Calculated properties

Formula & System & Functional & Remark & Initial-state O 1s core-level shift (CLS) from the mean O binding energy in the defect-free film [eV] & Defect-induced initial-state shift in the O 1s binding energy of the same atom [eV] \\
\hline
amorphous InGaZnO$_{4}$ & O atom (bonded to 2 In and 2 Ga; to 2 In and 1 Ga without the defect; 3.98 Å from the defect) at interstitial H (charge -1; as a hydroxyl; nearest metals Ga at 2.4 Å, Zn at 2.6 Å, In at 2.8 Å, Ga at 3.1 Å and Zn at 3.3 Å) & r2SCAN & not checked against measurements; a learned potential made the glass; metals trap two of the electrons, and in HSE06 such forms are almost never as stable as charge +1; includes a lasting rearrangement of the glass; without the cell's charged background, about 0.2 eV higher per unit of positive charge; with the core hole its sign may differ & -0.53 & -0.03 \\